Calculated properties

Within r2SCAN on r2SCAN+rVV10 geometries, a surface Ti atom (bonded to 5 N, and to F of the adsorbate; level with the adsorbate-free surface's top heavy atom; one of 4 alike) beside the adsorbed product of the step MoF6 → MoF5* + F* on clean TiN(100) surface (0.86 nm⁻² coverage) (remark: the program warned about the relaxation's electronic state; may be in another magnetic state; the product may have lower forms) is found to have a Bader charge of Ti (ground state) of 1.92 e and a local spin moment of Ti (ground state) of 0.00 μB.